First-principles data

MnFeNi6 (P4/mmm), -0.5% biaxial strain in the (001) plane; DFT (PBE); near-Fermi-level density of states (DOS, window half-width ≈ 0.2 eV): 0.720 states/eV per atom; degree of spin polarisation around EF: -35.08 %; maximum site-projected spin moment: 3.167 μB; ΔE vs. the undeformed cell: 0.471 meV atom⁻¹; average in-plane stress (σxx + σyy)/2 (tensile > 0): -1.311 GPa
ordered CdSe0.5Te0.5, free-standing 2D crystal; rev-vdW-DF2; near-Fermi-level density of states (DOS, window half-width ≈ 0.2 eV): 0.204 states/eV per atom